First-principles data

At the ωB97M-V/SMD//B3LYP-D4 level, the aqueous-phase oxidation of GeH(SiH$_{3}$)$_{2}$-SiH$_{3}$ at its Ge-Si bond by a peracetic acid/HF mixture (SiGe cluster model) (3 additional explicit water molecules, 1 M preassociated etchant, single-step oxidation) (remark: this method missed its lab check; ωB97M-V's barriers for Ge and SiGe are far above those from measured etch rates) shows a gas-phase electronic energy term in the Gibbs free energy barrier ΔG‡ at 25 °C of 75.4 kJ/mol, a solvation part of ΔG$_{act}$ (continuum model, T = 25 °C) of -12.9 kJ/mol, a vibrational zero-point term in the activation Gibbs energy at T = 25 °C of 0.8 kJ/mol, a thermal enthalpy correction to ΔG‡ (excluding ZPE) at 25 °C of -0.8 kJ/mol and an entropy correction (-TΔS) to the Gibbs activation energy at 25 °C of 55.9 kJ/mol.
At the DD-PBE0 on HSE06 geometries level, a pair made of Hf-site Al and Hf-site Al (AlHf–AlHf) in ferroelectric orthorhombic hafnium oxide (charge -1, spin 1/2, about C1 symmetry, nucleus: Hf with 7 O at 2.03 to 2.30 Å, 2.2 Å from the atom with the most spin) (remark: this charge is never the stable one; the electron may be partly the host's own; the isotropic part lacks core polarization) shows an isotropic component of the ¹⁷⁷Hf hyperfine tensor of -10.9 MHz and a ¹⁷⁷Hf anisotropic hyperfine parameter b (A∥ = a + 2b) of -0.36 MHz.
According to DFT (r2SCAN), a self-supporting film (orientation (112), thickness 3.05 nm) of Al$_{3}$Hf (I4/mmm, #139) (TiAl3-type structure, 13 atomic layers, 300 K, conduction along [1$\bar{1}$0]) (remark: not checked against measurements) has a Sharvin conductance per width G$_{Sh}$/W at a Fermi-level offset of -0.2 eV of 12.4 G₀/nm, a Sharvin conductance per width G$_{Sh}$/W at a Fermi-level offset of -0.1 eV of 11.7 G₀/nm, a Sharvin conductance per width G$_{Sh}$/W at a Fermi-level offset of +0.1 eV of 11.9 G₀/nm and a Sharvin conductance per width G$_{Sh}$/W at a Fermi-level offset of +0.2 eV of 10.6 G₀/nm.
At the DFT (r2SCAN) level, Ta substitution for Si at the Σ11 (113)[1$\bar{1}$0] symmetric tilt GB in fluorite NiSi$_{2}$ (one impurity atom per 0.72 nm²) (remark: not checked against measurements; the cut leaves faces that lie above the crystal's plain ones) shows a Rice-Wang embrittlement energy per solute atom, signed negative for embrittlers and positive for cohesion enhancers, solute at its lowest-energy site on either fracture surface of 1.60 eV, a ΔW$_{sep}$ per unit area with the solute on its preferred fracture surface, at the most stable site of 0.36 J/m2 and a free-surface segregation energy from its most stable form, off the lattice sites beside an empty Si site, in bulk NiSi2 (negative if bound) (solute at its most stable site on either fracture surface) of 0.02 eV.
At the DFT (r2SCAN) level, an O atom (bonded to 3 In and 1 Ga; 3.41 Å from the defect) at interstitial H (charge -1; as H on metal; nearest metals Ga at 1.7 Å, In at 1.9 Å, In at 2.3 Å, Zn at 3.2 Å and Ga at 3.5 Å) in non-crystalline In–Ga–Zn oxide with [In]:[Ga]:[Zn] = 3:1:2 (remark: such values missed their lab check; a learned potential made the glass; usually not the lowest form at this charge; the sign means little, as η is near 1) shows a ¹⁷O quadrupole coupling constant (C_Q) of -2.78 MHz and an EFG tensor asymmetry of 0.96.
At the r²SCAN+rVV10 level, a single Ni adatom at a B step (with a triangular microfacet) of Zn(0001) (remark: this method missed its lab check on metal adatoms; a lower site may have been missed; the adatom is metastable, as it's lower once it enters or rearranges the surface) shows an E$_{ad}$ at the lower side of the step edge (isolated-atom reference, negative = stable) of -4.053 eV.
According to PBEsol at r²SCAN's lattice, a pair made of a C interstitial and a C interstitial (C$_\text{i}$–C$_\text{i}$) in carbon (Fd$\bar{3}$m, #227) (charge 0, C1 symmetry, local vibrational mode: the 2nd highest of 5 found about its light atoms) (remark: the defect has a further local mode, which wasn't calculated) has a harmonic vibrational wavenumber of 1838 cm-1.
According to ωB97X-D3(BJ), gaseous Cr(OAc)3⁻ (quintet, anion of: tris(acetato)chromium) has a charge on the Cr atom from Hirshfeld population analysis (HPA) of 0.51 e, a least positive Hirshfeld charge on one acetato ligand of -0.54 e, a most positive Hirshfeld charge on one acetato ligand of -0.44 e, a Hirshfeld N$_{α}$ − N$_{β}$ for the Cr atom of 3.73 and a Hirshfeld spin population on each acetato ligand of 0.09.
At the DD-r²SCAN level, a pair made of Hf-site Y and Hf-site Y (YHf–YHf) in hafnon (hafnium silicate) (most favourable atomic arrangement for each defect charge) (remark: the pair may not be bound; not checked against measurements) shows a lowest principal value of the elastic dipole tensor for q = -2, E$_{F}$ = E$_{VBM}$ (positive = expansive) of 27.8 eV, an intermediate principal value of the force dipole tensor (elastic dipole, positive for dilation of the crystal) in the -2 charge state, E$_{F}$ at the valence band top of 28.3 eV and a P$_{max}$(q = -2, E$_{F}$ = E$_{VBM}$), largest eigenvalue of the elastic dipole tensor (positive = expansion) of 30.8 eV.
According to r²SCAN+rVV10, a free-standing Hf$_{0.5}$Zr$_{0.5}$O$_{2}$ slab (parent phase: tetragonal P42/nmc, orientation: (110), cation layers: 6) (Miller indices for a 3.6 × 3.6 × 5.2 Å cell, alternating Hf and Zr planes, 1 × (3 O → 2 N) per face per 26 Å² cell) (remark: not checked against measurements; it may have no barrier to the lower form; only metastable) has a mean bond length of oxygen with 3 cation neighbours on the face of lower vacuum level E$_{vac}$ of 2.13 Å and an average Bader charge Q$_{B}$ of oxygen with 3 neighbouring cations at the face where the vacuum level is lower of -1.35 e.
At the r²SCAN+rVV10 level, zinc blende AlN with Zn on 8.33% of the cation sites and Ge on 8.33% of the cation sites (stress-free, one quasi-random Al40Zn4Ge4N48 cell) (remark: not checked against measurements) shows an a lattice parameter of 4.387 Å.
At the RPBE//rev-vdW-DF2 level, the reaction Ru(C6H6)(chd)* → Ru(C6H6)* + chd* on Ru(0001) precovered with 3.8 NH per nm² (1.59 nm² cell, chd: 1,3-cyclohexadiene) (remark: only an estimate, as no saddle converged; the reactant is unbound in this method, so this means little) shows an activation energy from the adsorbed reactant of 4.92 eV.
According to BEEF-vdW + harmonic transition-state theory on rescaled rev-vdW-DF2 geometries and vibrations, inward hopping of N atoms at the stepped (321) facet of Mo (adsorbed nitrogen at 10.8 atoms per nm² (6 per cell), only the most loosely bound atom leaving the adlayer, from its most favorable surface site to its most favorable site at most 2.15 Å below the surface) (remark: not checked against measurements; a whole plane shifted sideways, so it may depend on the slab's size) has a log10 k (k in s⁻¹) at 200 °C of -8.0, a log10 k (k in s⁻¹) at 300 °C of -4.3 and a log10 k (k in s⁻¹) at 400 °C of -1.7.
At the HSE06 on r²SCAN+rVV10 geometries level, ZrO$_{2}$ (polar orthorhombic Pca2₁) doped with Ca on 6.25% of the cation sublattice and charge-balanced by vacancies on 3.12% of O sites ((001)-oriented film at 0% epitaxial strain, biaxial, one Zr$_{30}$Ca$_{2}$O$_{62}$ special quasirandom structure, uniform switching through the t-phase) (remark: not checked against measurements; the polar phase is strongly distorted; the reversed state isn't stable) shows a barrier to the t-phase of 8.8 meV per formula unit.
At the DFT (r2SCAN) level, an O atom (bonded to 3 In; 3.93 Å from the defect) at an O vacancy holding one H (charge +1; as H on metal; the missing O was bonded to 1 In and 2 Ga; nearest metals Ga at 1.9 Å, Ga at 2.5 Å, In at 2.6 Å, In at 2.9 Å and Ga at 3.6 Å) in amorphous indium-gallium oxide (2:1 In:Ga) (remark: such values missed their lab check; a learned potential made the glass) shows a ¹⁷O quadrupole coupling constant (C_Q) of 4.03 MHz and an EFG tensor asymmetry of 0.58.
At the hybrid DFT (HSE06) level, Nb-site In (InNb) in rhombohedral lithium niobate (R3c, #161) (remark: this charge state isn't settled) shows an indium displacement from the lattice site in the +1 charge state of 0.23 Å.
According to DD-RSH-CAM, Cd-site Mn (MnCd) in wurtzite cadmium selenide has a nearest-neighbour Mn–Se distance, charge state 0 of 2.59 Å and a manganese displacement from the lattice site in the 0 charge state of 0.01 Å.
At the DFT (r2SCAN) level, Cr on Al's site in Al8SbAs7 (F-43m) (an ordered alloy, on the 16e site with 3 As + 1 Sb neighbours at a mean 2.49 Å) shows a nearest-neighbour Cr–As distance, charge state +1 of 2.43 Å, a chromium displacement from the lattice site in the +1 charge state of 0.10 Å, a nearest-neighbour Cr–As distance, charge state 0 of 2.46 Å, a chromium displacement from the lattice site in the 0 charge state of 0.19 Å, a nearest-neighbour Cr–As distance, charge state -1 of 2.48 Å and a chromium displacement from the lattice site in the -1 charge state of 0.19 Å.
At the hybrid DFT (HSE06) level, Ca on Al's site next to Zr on Al's site in wurtzite AlN (P63mc) (in its lowest form at each charge) (remark: not checked against measurements) shows an ε(0/-1) − E$_{VBM}$ at ΔV/V = -1.5% (hydrostatic) of 5.099 eV, an ε(0/-1) − E$_{VBM}$ at ΔV/V = +1.5% (hydrostatic) of 5.041 eV, a CTL (0/-1) referenced to the valence band edge, -2% in-plane biaxial strain on (001) of 5.408 eV, a CTL (0/-1) referenced to the valence band edge, +2% in-plane biaxial strain on (001) of 4.748 eV, a thermodynamic transition level (0/-1) relative to the valence band maximum, uniaxial stress along [100] giving -1% strain, energetically preferred orientation of 5.122 eV and a thermodynamic transition level (0/-1) relative to the valence band maximum, uniaxial stress along [100] giving +1% strain, energetically preferred orientation of 4.991 eV.
At the DFT (r2SCAN) level, a pair made of the H interstitial and the H interstitial (H$_\text{i}$–H$_\text{i}$) in zinc blende gallium phosphide (F$\bar{4}$3m, #216) (charge 0, D2d symmetry, local vibrational mode: the highest of 3, mainly a stretch of H-H) shows a change in harmonic vibrational wavenumber upon substituting deuterium for both hydrogen atoms in the defect of -1203.1 cm-1 and a harmonic frequency ratio r = ω(H,H)/ω(D,D) for the doubly deuterated defect of 1.414.
According to r²SCAN+rVV10, boron nitride (P6$_{3}$/mmc, #194) (layered hexagonal form, shear on (10$\bar{1}$0) in [$\bar{1}$2$\bar{1}$0], remaining stress components zero) (remark: past the first instability in r2SCAN+rVV10) has a deformation energy (3.5% strain in shear) of 12.3 meV/atom, a deformation energy (7% strain in shear) of 48.9 meV/atom, a deformation energy (10.5% strain in shear) of 109.3 meV/atom, a deformation energy (14% strain in shear) of 192.5 meV/atom, a deformation energy (17.5% strain in shear) of 297.0 meV/atom and a deformation energy (21% strain in shear) of 421.1 meV/atom.
According to DFT-PBEsol, one Bi adatom at the triangular-microfaceted B step of the Ir(111) surface has a relative energy of the lower-edge step site (terrace = 0) of -0.678 eV.
According to ωB97M-V//r²SCAN+rVV10, AlEt3 adsorbed on hydroxylated β-Ga2O3(010), with 5.8 terminal OH and 5.8 bridging OH per nm² (adsorbed without dissociation, 0.73/nm²) (remark: not checked against measurements; counts from the monomer, though the vapour can be largely dimers) has an adsorption energy (negative if bound) of -1.78 eV.
According to RPBE ΔSCF on r²SCAN+rVV10 geometries, a surface Ti atom (bonded to 3 N, and to 2 F of the adsorbate; 1.0 Å above the adsorbate-free surface's top heavy atom) beside reacted XeF2 (split into Xe (with no bond to the surface) and 2 × F (on Ti)) on fully NH-covered TiN(111), with NH on the N sites that continue the bulk lattice (1.08 nm⁻² coverage) (remark: its lab check passed, but had no case like this; an idealized termination; its calibration, in a metal, may not carry over; other products may be lower) has an E$_{B}$(Ti 2p3/2) (E$_{F}$ = 0, calibrated to one experimental line) of 456.12 eV.